| Crystal | Symmetry | System | Functional | Remark | Result |
|---|---|---|---|---|---|
| GaSc₂F₉ | P3̄m1, trigonal | - | GGA-PBEsol | - | mean atomic volume 15 Å³/atom |
| NiHf₂Si₃ | Fmmm, orthorhombic | - | PBEsol+DMFT | - | maximum dynamically screened moment of a d shell in the paramagnetic state 0.016 Bohr magnetons; largest instantaneous d-shell moment m_inst 0.944 Bohr magnetons; effective mass enhancement 1.028 |
| Al₃Zn₃Mn₂ | Pmmm, orthorhombic | - | r²SCAN | - | magnetic moment per atom 0.7 μB/atom |
| PtSrF₆ | Fm3̄m, cubic | - | LDA | doubtful | hole effective mass (harmonic mean over directions) 5.744 m_e |
| Co4Ni2Pd3 | Immm | - | MACE-MPA-0 (machine-learned potential) | - | compression modulus 177 GPa |
| Hg₂Cd₂Se₃S | Pm, monoclinic | - | r²SCAN+rVV10 | - | strong-absorption onset (α = 10 μm⁻¹) 1.861 eV; optical reflectivity at a wavelength of 589 nm 25.64 %; refractive index at 589 nm 2.898; imaginary part of the refractive index at 589 nm 0.628; refractive index at 193 nm 1.783; imaginary part of the refractive index at 193 nm 1.473 |
| RbHg2GaTe4 | I222 | - | evGW@r²SCAN | - | theoretical band gap 2.4 eV |
| Al₂CaTe₄ | I422, tetragonal | +3% biaxial strain in the (110) plane | HSE | - | mean atomic volume 33 Å³/atom |